Simulation summary

crystal	symmetry	method	average QTAIM atomic volume of Y [Å^3]	average QTAIM atomic volume of Cr [Å^3]	average QTAIM atomic volume of S [Å^3]
yttrium chromium sulfide (Y₂CrS₄)	Pca2₁	r²SCAN	14.4	12.1	27.1